Simulation summary

crystal & space group & case & theory & remark & result \\
\hline
fifth transition state in the aqueous oxidation of the Ge-Si bond of GeH(OH)2-SiH3 (a cluster model of SiGe) by H2O2 & - & 3 further explicit waters, etchant at 1 mol/L, multistep oxidation; at this point: Ge-O forms, O-O breaks and 3 H transfers & B3LYP-D4/C-PCM & - & Ge-Si distance (bond to the leaving group) 4.527 Å; magnitude of the imaginary frequency 496 cm-1; Ge-O distance (forming bond) 2.505 Å; angle between the forming bond and the bond to the leaving group 60 degrees \\
dimolybdenum nitride & I4$_1$/amd & free-standing [100] NW (diameter 0.8 nm), Mo$_{12}$N$_6$ per period, 18 atoms in total & PBEsol on rescaled r2SCAN geometries & partly reconstructed from the ideal cut & density of states at the Fermi level 0.501 states/(eV atom) \\
Ru(0001) (clean surface) & - & full inhibitor layer of iodoethane (bound by EtI → C2H4* + I* + ½ H2), 2.5 molecules per nm² in a 1.57 nm² surface cell & r2SCAN+rVV10 & the first product reacted further & work function 3.94 eV \\
rutile SnO2 & P42/mnm & Er on Sn's site & HSE06 & a lower state may be missing; the host's gap may be too narrow; not checked against measurements; 4f levels left out & transition level above valence band (0/-1) 0.50 eV; transition level below conduction band (0/-1) 2.36 eV \\
diamond (carbon) & - & N$_{\mathrm{C}}$-H$_{\mathrm{i}}$ associate, charge 0, C3v symmetry, atom: the defect's H, with 1 C and 1 N as neighbours & r2SCAN & - & bond angle C-H-N 179 degrees \\
copper & Fm-3m & pure shear stress on the (001) plane in the [110] direction & r2SCAN & past the first instability in r2SCAN & strain energy (at 17.5% shear strain) 77.9 meV/atom; strain energy (at 21% shear strain) 103.2 meV/atom; strain energy (at 24.5% shear strain) 128.4 meV/atom; strain energy (at 28% shear strain) 152.8 meV/atom \\
2×1 reconstruction of the clean Si(001) surface & - & reaction Ge2H6(g) → GeH3* + GeH3* (dissociative adsorption; the two halves go to facing atoms of two dimer rows) at whichever two nearby dimer atoms give the lowest path (bare Si and bare Si), in-plane supercell area 2.36 nm² & transition-state theory on RPBE//r2SCAN+rVV10 & r2SCAN+rVV10 missed its lab check on barriers; a state with two lone dangling bonds may have a lower, spin-polarized form & log10 of the rate of crossing the barrier in s⁻¹ (from the gas at 1 Torr, per free site, 400 °C) -4.8; log10 of the rate of crossing the barrier in s⁻¹ (from the gas at 1 Torr, per free site, 600 °C) -3.3; log10 of the rate of crossing the barrier in s⁻¹ (from the gas at 1 Torr, per free site, 800 °C) -2.3; log10 of the rate of crossing the barrier in s⁻¹ (from the gas at 1 Torr, per free site, 1000 °C) -1.5 \\
the reaction AlH2(Cp)* → AlH(Cp)* + H* on Al/Ni-terminated NiAl(110) & - & - & rev-vdW-DF2 & this method missed its lab check; no saddle, as the path falls straight to the products & energy of the proposed path's top above the adsorbed reactant 0.04 eV; energy of the proposed path's top relative to the gas-phase reactant -2.03 eV \\
gaseous RhCl2(OH) & - & name: dichloro(hydroxo)rhodium & PBE0-D3(BJ)//ωB97X-D3(BJ) & not checked against measurements; a ground state's spin is unsure & vertical ionization energy 9.72 eV; adiabatic ionization energy 9.67 eV; vertical electron affinity 2.45 eV; adiabatic electron affinity 3.51 eV \\
Mo(110) (clean surface) & - & reaction triazole → C2H2N3* + H* (by C-H scission; triazole = 1,2,4-triazole), in-plane cell area 1.12 nm² & r2SCAN+rVV10 & this method missed its lab check on barriers & activation barrier (from the adsorbed state) 0.91 eV; transition-state energy (relative to the separated reactants) -1.48 eV \\
gas-phase dissociation InMe2(NHtBu) → InMe(NHtBu) + CH3 & - & - & B2GP-PLYP-D3(BJ)//ωB97X-D3(BJ) & not checked against measurements & bond dissociation energy at 0 K 2.66 eV \\
amorphous In-Ga-O with In:Ga = 1:1 & - & In atom (neighbours O at 2.03, 2.07, 2.09, 2.16 and 2.25 Å; nearest metal In at 3.15 Å; 2.83 Å from the defect) at interstitial H (charge +1; as a hydroxyl; nearest metals In at 2.6 Å, Ga at 2.8 Å, In at 2.8 Å, Ga at 3.0 Å and Ga at 3.0 Å) & HSE06 on r2SCAN geometries & such values missed their lab check, which had only other elements; a learned potential made the glass & quadrupole coupling C_Q of ¹¹⁵In 362 MHz; field-gradient asymmetry η 0.74 \\